First-principles data

Formula  Symmetry  System  Functional  Remark  Result
S  C2/c  -0.75% biaxial strain in the (100) plane  rev-vdW-DF2  -  hole mass (harmonic mean over directions) 1.990 m_e; energy relative to the unstrained cell 0.190 meV/atom; mean in-plane stress, positive in tension -0.109 GPa
C54 TiGe2  Fddd  +1% biaxial strain in the (010) plane, other dimensions held  HSE06  -  density of states within about 0.2 eV of the Fermi level 0.281 states/eV per atom; energy relative to the unstrained cell 3.586 meV/atom; mean in-plane stress, positive in tension 3.654 GPa
rhombohedral Ta2ZnC  R-3m  keeping the Mo2ZnC lattice  PBEsol  -  elastic Debye temperature 412.8 K
hexagonal TaCoIr  P63/mmc  -  MACE-MPA-0 (machine-learned potential)  without LO-TO splitting  highest zone-center phonon frequency 233 cm-1